Formula; Symmetry; Case; Method; Cell volume per atom [Å^3/atom]
SrPtGe3; I4mm; +3.6% uniaxial strain along [001]; PBEsol; 20.4
In6PAs5; P-4m2; -; PBEsol; 27.7